Computed values

r2SCAN+rVV10 run on bare W(110) surface, reaction [CH2O]* + Hf(NEtMe)4 → NEtMe* + [CH2O]Hf(NEtMe)3* (Hf(NEtMe)4 = tetrakis(ethylmethylamido)hafnium) at a full inhibitor layer of trimethoxy(propyl)silane (bound by Si(nPr)(OMe)3 → SiC5H13O2* + CH2O* + ½ H2; 2.0 per nm²), A = 1.48 nm² per cell (remark: other bonds change too) finished: Bader charge of the reacting W atom at the transition state = 0.58 e, Bader charge of the reacting O atom at the transition state = -1.33 e, Bader charge of the reacting Hf atom at the transition state = 2.45 e, Bader charge of the reacting N atom at the transition state = -1.13 e